PBEsol predicts that wurtzite boron nitride (-2.25% biaxial (0001) strain at constant perpendicular cell length) has an E_strained − E_unstrained of 22.25 meV atom⁻¹ and an avg. in-plane stress (+ = tension) of -27.33 GPa.

PET-OMAD-S (machine-learned potential) gives LaScBiAlO6 [R3] (+5.4% shear strain between [11-20] and [1-100]) an E_strained − E_unstrained of 7.574 meV atom⁻¹ and a σ_shear of 3.351 GPa.

SevenNet-0 (machine-learned potential) gives SrHf7 [Pmm2, No. 25] (+2.25% biaxial (001) strain at constant perpendicular cell length) (remark: doubtful: it relaxed to a cell whose proportions differ from the given one's by over 8%) an E_strained − E_unstrained of 14.01 meV atom⁻¹ and an avg. in-plane stress (+ = tension) of 3.877 GPa.

PET-MAD-S 1.6 (machine-learned potential) predicts that TaNbO5 [Pmn21, No. 31] (+1% uniaxial strain parallel to [001]) has an E_strained − E_unstrained of 0.953 meV atom⁻¹ and a uniaxial tensile stress (negative in compression) of 2.137 GPa.

PBEsol predicts that GeSi2N4 [Imma, No. 74] (under +2.25% shear between [010] and [001]) has an E_strained − E_unstrained of 4.012 meV atom⁻¹ and a σ_shear of 6.450 GPa.

SevenNet-l3i5 (machine-learned potential) gives FeCo2Pt [Cm, No. 8] (+1.5% uniaxial strain parallel to [001]) an E_strained − E_unstrained of 2.338 meV atom⁻¹ and a uniaxial tensile stress (negative in compression) of 3.998 GPa.

PBEsol predicts that Ge2BiSb3Te8 [Cm] (-2.4% uniaxial strain along [100]) has an E_strained − E_unstrained of 2.857 meV atom⁻¹ and a uniaxial tensile stress (negative in compression) of -1.208 GPa.

LDA gives MgZnO2 [P-4m2, No. 115] ((001) biaxial strain, ε = +1%) an E_strained − E_unstrained of 0.611 meV atom⁻¹ and an avg. in-plane stress (+ = tension) of 0.803 GPa.

PBEsol predicts that SiO2 [C2221] (+1% uniaxial strain along [001]) has an E_strained − E_unstrained of 0.112 meV atom⁻¹ and a uniaxial tensile stress (negative in compression) of 0.442 GPa.

PET-OMAD-S (machine-learned potential) gives CdSeO3 [Pnma] (+1.6% biaxial strain in the (010) plane) an E_strained − E_unstrained of 2.490 meV atom⁻¹ and an avg. in-plane stress (+ = tension) of 1.821 GPa.

MACE-MPA-0 (machine-learned potential) predicts that Sc5N4P [R-3m, No. 166] ((11-20) biaxial strain, ε = +4.5%) has an E_strained − E_unstrained of 49.76 meV atom⁻¹ and an avg. in-plane stress (+ = tension) of 12.88 GPa.

PET-OMat-S (machine-learned potential) predicts that InGaN2 [P3m1] (+3% shear strain between [11-20] and [1-100]) has an E_strained − E_unstrained of 2.864 meV atom⁻¹ and a σ_shear of 2.184 GPa.

CHGNet 0.3.0 (machine-learned potential) predicts that Cu2InGaSe4 [I-4] (-3% biaxial strain in the (001) plane) has an E_strained − E_unstrained of 2.937 meV atom⁻¹ and an avg. in-plane stress (+ = tension) of -0.635 GPa.

PBE+D3(BJ) gives TaWMo2Se8 [Cm, No. 8] (+0.75% uniaxial strain parallel to [001]) an E_strained − E_unstrained of 0.568 meV atom⁻¹ and a uniaxial tensile stress (negative in compression) of 1.271 GPa.

PET-MAD-S 1.6 (machine-learned potential) predicts that TiNbN2 [P4/mmm, No. 123] (under +3% shear between [110] and [001]) has an E_strained − E_unstrained of 2.118 meV atom⁻¹ and a σ_shear of 2.142 GPa.

LDA predicts that cubic cesium lead fluoride ((001) biaxial strain, ε = -2%) has an E_strained − E_unstrained of 8.773 meV atom⁻¹ and an avg. in-plane stress (+ = tension) of -3.146 GPa.

PET-OMAD-S (machine-learned potential) predicts that Sr3Hf2SnO9 [P-3m1, No. 164] ((0001) biaxial strain, ε = +0.8%) has an E_strained − E_unstrained of 1.575 meV atom⁻¹ and an avg. in-plane stress (+ = tension) of 2.304 GPa.

rev-vdW-DF2 gives an isolated sheet of GeSb2S4 (uniaxial strain εyy = +1.2%, y in-plane and ⊥ shortest lattice vector) an E_strained − E_unstrained of 0.664 meV atom⁻¹ and a uniaxial stress (tension positive) of 0.958 N/m.

SCC-DFTB+LJ (tight binding) predicts that an isolated sheet of carbon (biaxial strain ε∥ = -1.6%) has an E_strained − E_unstrained of 24.42 meV atom⁻¹ and an average in-plane stress (tensile positive) of -9.556 N/m.

PBE+D4 predicts that an isolated sheet of antimony(III) telluride (biaxial strain ε∥ = +2%) has an E_strained − E_unstrained of 5.828 meV atom⁻¹ and an average in-plane stress (tensile positive) of 1.478 N/m.

PET-OMat-S (machine-learned potential) predicts that CoNiO2 [R-3m] (+0.75% uniaxial strain along [0001]) has an E_strained − E_unstrained of 0.345 meV atom⁻¹ and a uniaxial tensile stress (negative in compression) of 1.542 GPa.

PET-OMat-S (machine-learned potential) predicts that L10 NiPd (under +2.4% shear between [100] and [001]) has an E_strained − E_unstrained of 2.444 meV atom⁻¹ and a σ_shear of 2.470 GPa.

Stillinger-Weber (force field) predicts that ZnCd5Te6 [P31m, No. 157] ((0001) biaxial strain, ε = +2%) has an E_strained − E_unstrained of 6.732 meV atom⁻¹ and an avg. in-plane stress (+ = tension) of 1.619 GPa.

SevenNet-0 (machine-learned potential) predicts that Ge3Si3N8 [C2, No. 5] ((001) biaxial strain, ε = +1.6%) has an E_strained − E_unstrained of 7.459 meV atom⁻¹ and an avg. in-plane stress (+ = tension) of 6.879 GPa.